a single Ru adatom on Si(100)-(2×1), with one H on each dimer atom, including any reaction with the surface by PBEsol (remark: the same calculation in r2SCAN+rVV10 missed its lab check; an atom lies within the surface; it reacts with the surface, and a lower structure may well be missing) -> energy gain on adsorption of an isolated atom, E(slab) + E(free atom) − E(adatom/slab) 6.28 eV